When a neutral hafnium vacancy in rhombohedral HfSeH2 (space group R3m) (32-atom supercell) is calculated with r²SCAN, the avg. 1NN radial relaxation around the defect (+ outward, − inward) is 0.241 Å and the maximum host-atom displacement is 1.668 Å.
We ran AM05 on a neutral titanium vacancy in cubic intermetallic Ti6PtAu (space group Pm-3) (relative to the pure elements, supercell of 32 atoms) (remark: doubtful: it includes the strain energy of another functional's geometry) and found that its ΔEf is 2.76 eV.